Computed values

Cu(100) surface carrying 1.0 adsorbed hydrogen atoms per nm², with no termination before adsorption, surface area of 1.01 nm² per cell | r2SCAN+rVV10 (remark: this method missed its lab check on level shifts) | work function 4.59 eV | change in work function from the unmodified surface 0.00 eV
CO(ads) layer on TiSi2(131) (C54 phase, Si/Ti-term., a < b < c), in-plane cell area 1.11 nm² | rev-vdW-DF2 | work function (12.7 per nm²) 6.23 eV | mean Bader charge per adsorbate (12.7 per nm²) -0.48 e
platinum monosilicide (space group Pnma), freestanding (010) thin film (t = 1.08 nm), thickness of 6 atomic planes | PBEsol on rescaled r2SCAN geometries (remark: this method missed its lab check on elements' work functions) | work function 4.97 eV
moly disilicide (space group I4/mmm), freestanding (110) thin film (t = 1.81 nm), 8 layers of atoms, upper face decorated with ordered nitrogen adatoms at an areal density of 5.6 nm⁻² | PBEsol on rescaled r2SCAN geometries (remark: this method missed its lab check on elements' work functions) | work function (mean of the top and bottom faces) 4.60 eV
NiAl(110) slab, initially bare, with O surface coverage of 13.0 atoms per square nanometre, surface area of 0.92 nm² per cell | RPBE//r2SCAN+rVV10 (remark: a rebuilt layer, which a real surface needn't reach; r2SCAN+rVV10 missed its lab check on level shifts; r2SCAN+rVV10's magnetism here may be an artefact) | work function 5.11 eV | change in work function from the unmodified surface 0.49 eV
fully strained (unrelaxed in-plane) epitaxial Ti layer on Al(110), 3 atomic layers | r2SCAN+rVV10 | work function 3.36 eV | shortest distance from the first layer to substrate Al 2.82 Å | magnitude of the top layer's Hirshfeld spin moment per atom 0.45 μB | top layer's d-band centre relative to the Fermi level 1.10 eV
Mo(110) with 10.7 Cl atoms per nm² coadsorbed with a pre-existing (2×1) half monolayer of O in three-fold hollow sites, surface area of 1.12 nm² per cell | rev-vdW-DF2//r2SCAN+rVV10 (remark: a rebuilt layer, which a real surface needn't reach; r2SCAN+rVV10 missed its lab check on level shifts) | work function 6.09 eV | change in work function from the unmodified surface 0.76 eV
an adlayer of NH2 on Ru(10-15), 1.35 nm² cell | rev-vdW-DF2 | work function (8.9 per nm²) 2.56 eV | mean Bader charge per adsorbate (8.9 per nm²) -0.39 e | work function (10.3 per nm²) 2.43 eV | mean Bader charge per adsorbate (10.3 per nm²) -0.39 e | work function (11.8 per nm²) 2.48 eV | mean Bader charge per adsorbate (11.8 per nm²) -0.38 e
PF3-covered Ni/Si-terminated NiSi(010) (b < a < c setting), in-plane cell area 1.16 nm² | rev-vdW-DF2 (remark: the surface itself rearranges; at best metastable in rev-vdW-DF2; a forced packing, past saturation) | work function (6.9 per nm²) 5.58 eV | mean Bader charge per adsorbate (6.9 per nm²) -0.22 e
W(110) surface carrying 7.1 adsorbed oxygen atoms per nm², with no termination before adsorption, surface area of 0.85 nm² per cell | r2SCAN+rVV10 (remark: this method missed its lab check on level shifts) | work function 5.14 eV | change in work function from the unmodified surface 0.20 eV
CH3C/Mo5Si3(110) adlayer system with Si termination, in-plane cell area 1.01 nm² | rev-vdW-DF2 | work function (9.9 per nm²) 3.65 eV | mean Bader charge per adsorbate (9.9 per nm²) -1.35 e
zirconium(III) nitride (space group Fm-3m), freestanding (111) thin film (t = 1.72 nm), 13-layer slab, Zr-terminated on both sides | PBEsol on rescaled r2SCAN geometries (remark: this method missed its lab check on elements' work functions) | work function 4.44 eV
iridium (space group Fm-3m), freestanding (111) thin film (t = 1.78 nm), thickness of 8 atomic planes | PBEsol on rescaled r2SCAN geometries (remark: this method missed its lab check on elements' work functions) | work function 5.62 eV
initially bare Rh(100), after adsorbing 7.0 O per nm², 1.15 nm² cell | rev-vdW-DF2//r2SCAN+rVV10 (remark: r2SCAN+rVV10 missed its lab check on level shifts) | work function 5.86 eV | change in work function from the unmodified surface 0.48 eV
one yttrium atom on a free-standing graphene sheet with a 21.8° tilt boundary of 5- and 7-membered carbon rings, adsorbed state, 96-atom supercell of the sheet | r2SCAN+rVV10 | work function (on the atom's side) 3.81 eV
PtAl (space group P213), freestanding (100) thin film (t = 0.24 nm), 2-atomic-layer slab, Al/Pt termination on both sides, each cut 0.92 Å above the adjacent Al/Pt layer | PBEsol on rescaled r2SCAN geometries (remark: this method missed its lab check on elements' work functions) | work function 5.05 eV